Simulation summary

B2 GaRu (Pm-3m) by PBEsol+DMFT → largest local d moment surviving at long times in the paramagnet 0.159 μ_B, max. d-shell μ_inst 1.468 μ_B, ratio of the quasiparticle effective mass to the band mass 1.234
Ga2Al4AsBi5 (P3m1), -1% biaxial strain in the (11-20) plane by PBEsol → a 4.389 angstrom, c-axis lattice parameter 21.34 angstrom, crystal density 6.323 g cm⁻³, mean NN distance 2.656 angstrom, shortest As–neighbor distance in the first coordination shell 2.465 angstrom, d_max from As to its first coordination shell 2.624 angstrom
Au2Pd7 (P-31m) by EAM (force field) → elastic tensor component C44 36.27 GPa, ν_H 0.395, polycrystalline longitudinal sound velocity 4.152 km/s, v_t (polycrystal) 1.730 km/s, θ_D^el 235.1 K
CCl2F3I (Cmce) by rVV10 → E_f -1.09 eV atom⁻¹
Ir3Ru3ZrHf2Sc3 (Imm2), under biaxial strain of -0.75% in the (010) plane by r2SCAN → a 4.535 angstrom, unit cell dimension b 13.79 angstrom, c-axis lattice parameter 6.401 angstrom, crystal density 12.14 g cm⁻³, mean NN distance 2.773 angstrom, shortest Sc–neighbor distance in the first coordination shell 2.770 angstrom
TiLi2Ag2S4 (I-42m) by PBEsol → shear modulus (VRH average) 16.02 GPa, Young's modulus (Voigt–Reuss–Hill average) 43.32 GPa, elastic tensor component C11 75.79 GPa, elastic tensor component C12 33.33 GPa, elastic tensor component C13 40.05 GPa
Al8As7Sb (R3) by PBEsol → shear modulus (VRH average) 40.37 GPa, Young's modulus (Voigt–Reuss–Hill average) 101.3 GPa, elastic tensor component C11 121.4 GPa, elastic tensor component C12 40.39 GPa, elastic tensor component C13 41.86 GPa
NiSrSb2O6 (R3) by r2SCAN → E_f -1.78 eV atom⁻¹
In6N4PAs (P3m1) by N12 → shear modulus (VRH average) 36.84 GPa, Young's modulus (Voigt–Reuss–Hill average) 97.56 GPa, elastic tensor component C11 141.7 GPa, elastic tensor component C12 65.49 GPa, elastic tensor component C13 63.29 GPa, elastic tensor component C33 167.1 GPa
RuNi3Cu4 (Cmm2), +1.12% shear strain between [010] and [100] by r2SCAN → magnetization M 0.35 Bohr magnetons per atom
C15 HfW2 (Fd-3m), on the lattice of TaW2 by HSE06 → calculated energy gap 0.00 eV
CoIn6 (P4/mmm) by BEEF-vdW → average DOS within approximately ±0.2 eV of the Fermi level 0.634 states/eV per atom
CaSn4Se5 (R-3m), +2.4% shear strain between [0001] and [11-20] by HSE06 → mean NN distance 2.971 angstrom, shortest Ca–neighbor distance in the first coordination shell 2.951 angstrom, d_max from Ca to its first coordination shell 3.021 angstrom
WAs (P4/nmm), cell parameters taken from WSi by PBEsol → incompressibility 335 GPa
Sn3SeSTe (C2/c) by r2SCAN → E_f -0.32 eV atom⁻¹
Ru3CrLa2P4 (P-4m2) by HSE06 (remark: doubtful) → calculated energy gap 0.00 eV
Hf6CoSe2 (P-62m), +0.8% uniaxial strain along [1-100] by r2SCAN+rVV10 → cell volume per atom 18.5 Å^3/atom
CoWSi (F-43m) by r2SCAN → lowest optical-branch frequency at the BZ center (negative for an imaginary mode) 248.7 cm-1
ilmenite SnMgO3 by PBEsol → cell volume per atom 11.3 Å^3/atom
Mn3TiHfGe4 (Fmm2) by MACE-MPA-0 (machine-learned potential) → incompressibility 126 GPa
Ni2PtFeSi5 (Imm2) by N12 → E_f -0.44 eV atom⁻¹
Pd3Ni3V2 (Fmmm) by r2SCAN → polycrystalline longitudinal sound velocity 5.543 km/s, v_t (polycrystal) 2.835 km/s, θ_D^el 403.1 K
B2 MnRh by r2SCAN+SOC → average DOS within approximately ±0.2 eV of the Fermi level 0.863 states/eV per atom, maximum local spin moment 3.727 μ_B, maximum absolute m_orb over all atomic sites 0.017 μ_B [experimental value: MnRh (tetragonal CuAu (L1_0) type, P4/mmm): ordered moment = 2.3 μB (for Mn, 77 K, neutron diffraction)]
Mg5NbO6 (C2/m) by PET-OMat-S (machine-learned potential) → lowest optical-branch frequency at the BZ center (negative for an imaginary mode) 194.8 cm-1